DFT results

At the r2SCAN meta-GGA level, BaV2As2 (I4/mmm) shows a maximum magnetic moment on an individual atom of 1.54 μ_B, a saturation magnetisation μ_0M_s of 0.00 T, a magnitude of the spin polarisation P at the Fermi energy of 0.0 % and an energy change from FM to the most stable non-FM ordering of -122 meV per magnetic atom.
At the r2SCAN meta-GGA level, ScCoNi (R3m) (remark: the magnetic order is undecided) shows a maximum magnetic moment on an individual atom of 1.66 μ_B, a saturation magnetisation μ_0M_s of 0.34 T, a magnitude of the spin polarisation P at the Fermi energy of 30 % and an energy change from FM to the most stable non-FM ordering of 2 meV per magnetic atom.
According to rev-vdW-DF2, BiTeI6 (R3) has a maximum magnetic moment on an individual atom of 0.36 μ_B, a saturation magnetisation μ_0M_s of 0.03 T, a magnitude of the spin polarisation P at the Fermi energy of 71 % and an energy change from FM to the most stable non-FM ordering of 14 meV per magnetic atom.
At the r2SCAN meta-GGA level, La2Th3N4 (R-3m) shows a maximum magnetic moment on an individual atom of 0.12 μ_B, a saturation magnetisation μ_0M_s of 0.08 T and a magnitude of the spin polarisation P at the Fermi energy of 6 %.